First-principles data

Q: What does GGA-PBE give for an Al2CTe(11-20) slab [R3m, no. 160] (10.8 Å film)?
A: The surface energy γ is 0.3 J/m^2.

Q: What does GGA-PBEsol give for a CdCrTe2(010) slab [R3m, no. 160] (4.5 Å film)?
A: The surface energy γ is 0.3 J/m^2.

Q: What does EAM (force field) give for a Co2AgCu(010) slab [Cm, no. 8] (7.7 Å film)?
A: The surface energy γ is 1.6 J/m^2.

Q: What does MACE-MPA-0 (machine-learned potential) give for the (11-20) surface of InAlPSb [R3m] (8.4 Å film)?
A: The surface energy γ is 0.3 J/m^2.

Task: estimate the r2SCAN+D3(BJ)+SOC result for a dibarium nitride(11-20) slab [R-3m, no. 166] (6.0 Å film) (remark: doubtful: it includes the strain energy of another functional's geometry).
Answer: surface energy γ 0.5 J/m^2

Q: What does PET-MAD-S 1.6+D3(BJ) (machine-learned potential) give for the (100) surface of MgHg2Zn3O6 [C2] (5.1 Å film)?
A: The surface energy γ is 0.9 J/m^2.

Task: estimate the LDA result for a Ti2NbN3(10-10) slab [P-3m1, no. 164] (7.8 Å film) (remark: doubtful: it includes the strain energy of another functional's geometry).
Answer: surface energy γ 3.2 J/m^2

Task: estimate the r²SCAN result for the (11-20) surface of Al4AsSb3 [R3m] (10.7 Å film).
Answer: surface energy γ 0.6 J/m^2

Task: estimate the PBE+D3(BJ) result for an InAlSbBi(11-20) slab [R3m, no. 160] (9.2 Å film).
Answer: surface energy γ 0.6 J/m^2

Q: What does PET-MAD-S 1.6 (machine-learned potential) give for a ZrTaB2(10-10) slab [R-3m, no. 166] (3.9 Å film)?
A: The surface energy γ is 2.8 J/m^2.

Q: What does PET-OMat-S (machine-learned potential) give for a Sn2Si3CGe4(010) slab [Cm, no. 8] (7.8 Å film)?
A: The surface energy γ is 0.6 J/m^2.

Task: estimate the r²SCAN result for the (0001) surface of ScSn3 [P63/mmc] (5.6 Å film).
Answer: surface energy γ 0.4 J/m^2